crystal  case  method  remark  result
gaseous GaMe2(NCMe)  name: (acetonitrile)dimethylgallium  ωB97M-V//ωB97X-D3(BJ)  not checked against measurements  AIE 4.62 eV
gaseous i-Si4H10  name: isotetrasilane  r2SCAN-D4//ωB97X-D3(BJ)  -  AIE 8.80 eV
gaseous GaMe2(iPr)  name: isopropyldimethylgallium  PBE0-D3(BJ)//ωB97X-D3(BJ)  not checked against measurements  AIE 7.55 eV
gaseous GeCl2(NMe2)  name: dichloro(dimethylamido)germanium  ωB97M-V//ωB97X-D3(BJ)  not checked against measurements  AIE 7.37 eV; VEA 2.14 eV; adiabatic electron affinity (AEA) 3.10 eV; anion VDE 3.93 eV
gaseous ZrF3(py)  name: trifluoro(pyridine)zirconium  ωB97M-V//ωB97X-D3(BJ)  not checked against measurements  AIE 5.52 eV
gaseous BCl(NH2)2  name: diaminochloroborane  CCSD(T)//ωB97X-D3(BJ)  not checked against measurements  AIE 9.69 eV
gaseous CHFCl  name: chlorofluoromethyl radical  ωB97M-V//ωB97X-D3(BJ)  -  AIE 8.33 eV; adiabatic electron affinity (AEA) 1.16 eV
gaseous CCl4  name: carbon tetrachloride  B2GP-PLYP-D3(BJ)//ωB97X-D3(BJ)  not checked against measurements  adiabatic ionization potential (cation consists of loosely bound fragments) 10.64 eV; adiabatic electron affinity with substantial bond lengthening in the anion 1.11 eV; vertical detachment energy of the anion (strongly elongated geometry) 2.84 eV
gaseous RuOI  name: iodooxoruthenium  r2SCAN-D4//ωB97X-D3(BJ)  not checked against measurements; a ground state's spin is unsure  AIE 8.90 eV; adiabatic electron affinity (AEA) 2.44 eV
gaseous PH(SMe)  name: hydrido(methanethiolato)phosphorus  ωB97M-V//ωB97X-D3(BJ)  not checked against measurements  AIE 7.56 eV
gaseous Ta(NH2)2  name: diamidotantalum  ωB97M-V//ωB97X-D3(BJ)  not checked against measurements; a ground state's spin is unsure  AIE 6.50 eV
gaseous NClBr2  name: dibromochloroamine  r2SCAN-D4//ωB97X-D3(BJ)  not checked against measurements  AIE 9.07 eV; VEA 1.76 eV; adiabatic electron affinity (AEA) 2.84 eV; anion VDE 3.43 eV
gaseous BMe2(NEt2)  name: (diethylamino)dimethylborane  B2GP-PLYP-D3(BJ)//ωB97X-D3(BJ)  not checked against measurements  AIE 8.21 eV
gaseous GaMe2(NSi2H6)  name: (disilylamido)dimethylgallium  r2SCAN-D4//ωB97X-D3(BJ)  not checked against measurements  AIE 8.28 eV; adiabatic electron affinity (AEA) 0.48 eV; anion VDE 1.50 eV
gaseous AlCl2(NiPr2)  name: dichloro(diisopropylamido)aluminium  ωB97M-V//ωB97X-D3(BJ)  not checked against measurements  AIE 7.83 eV; adiabatic electron affinity (AEA) 0.58 eV; anion VDE 1.77 eV
gaseous GeO2  name: germanium dioxide  CCSD(T)//ωB97X-D3(BJ)  not checked against measurements  AIE 11.97 eV; VEA 1.12 eV; adiabatic electron affinity (AEA) 2.03 eV; anion VDE 2.83 eV
gaseous MeCp  name: methylcyclopentadienyl radical  B2GP-PLYP-D3(BJ)//ωB97X-D3(BJ)  a ground state's spin is unsure  AIE 7.88 eV
gaseous IrF3(OH)  name: trifluoro(hydroxo)iridium  B2GP-PLYP-D3(BJ)//ωB97X-D3(BJ)  not checked against measurements; a ground state's spin is unsure  AIE 11.09 eV
gaseous SbCl2(OEt)  name: dichloro(ethoxo)antimony  PBE0-D3(BJ)//ωB97X-D3(BJ)  not checked against measurements; the ion is at best metastable  AIE 9.50 eV
gaseous SeEt2  name: diethylselenium  PBE0-D3(BJ)//ωB97X-D3(BJ)  not checked against measurements  AIE 7.89 eV
gaseous RuF3Cl  name: chlorotrifluororuthenium  r2SCAN-D4//ωB97X-D3(BJ)  not checked against measurements; a ground state's spin is unsure  AIE 10.64 eV; VEA 3.62 eV; adiabatic electron affinity (AEA) 4.11 eV
gaseous BCl2  name: boron dichloride  CCSD(T)//ωB97X-D3(BJ)  -  AIE 7.34 eV
gaseous Zn(OMe)  name: methoxozinc  r2SCAN-D4//ωB97X-D3(BJ)  not checked against measurements; the ion is at best metastable  AIE 8.50 eV
gaseous Ta(NEtMe)  name: (ethylmethylamido)tantalum  ωB97M-V//ωB97X-D3(BJ)  not checked against measurements; a ground state's spin is unsure  adiabatic ionization energy (rearranged cation) 6.56 eV
gaseous CF3CHF  name: 1,2,2,2-tetrafluoroethyl radical  B2GP-PLYP-D3(BJ)//ωB97X-D3(BJ)  -  AIE 9.65 eV; adiabatic electron affinity (AEA) 1.40 eV
gaseous Zr(SMe)3  name: tris(methanethiolato)zirconium  ωB97M-V//ωB97X-D3(BJ)  not checked against measurements  adiabatic ionization energy (rearranged cation) 6.30 eV
gaseous NiCl(py)  name: chloro(pyridine)nickel  ωB97M-V//ωB97X-D3(BJ)  not checked against measurements; an electronic state is unsure  AIE 7.38 eV
gaseous RuMe  name: methylruthenium  PBE0-D3(BJ)//ωB97X-D3(BJ)  not checked against measurements; a ground state's spin is unsure  AIE 7.46 eV
gaseous CBrI2  name: bromodiiodomethyl radical  r2SCAN-D4//ωB97X-D3(BJ)  -  AIE 7.53 eV
gaseous GeH2FCl  name: chlorofluorogermane  PBE0-D3(BJ)//ωB97X-D3(BJ)  not checked against measurements  AIE 11.40 eV; adiabatic electron affinity (AEA) 0.68 eV; anion VDE 2.85 eV
gaseous Rh(NO)  name: nitrosylrhodium  CCSD(T)//ωB97X-D3(BJ)  not checked against measurements; spin-contaminated  AIE 8.17 eV; VEA 0.81 eV
gaseous Zr(NH2)2  name: diamidozirconium  B2GP-PLYP-D3(BJ)//ωB97X-D3(BJ)  not checked against measurements; a ground state's spin is unsure  AIE 5.92 eV